DFT results

1. bare cubic TaN(100), distorted, inhibitor layer of 3-hexyne (bound by hexyne → C6H9* + ½ H2), 1.54 nm² cell: rev-vdW-DF2//r²SCAN+rVV10 (remark: r2SCAN+rVV10 missed its lab check on layers' densities and losses; its electronic state is in doubt) coverage-dependent reaction energy per added molecule (0 to 0.6 molecules per nm²) -2.00 eV
2. wurtzite-structure (B4) CoO(0001) with 5.7 bridging OH per nm², standing in for the native oxide of cobalt, inhibitor layer of trimethoxy(propyl)silane (bound by Si(nPr)(OMe)3 + H* → SiC5H13O2* + CH4O), 1.40 nm² cell: HSE06-D3(BJ)//r²SCAN+rVV10 (remark: r2SCAN+rVV10 missed its lab check on layers' densities and losses) coverage-dependent reaction energy per added molecule (0 to 0.7 molecules per nm²) -1.06 eV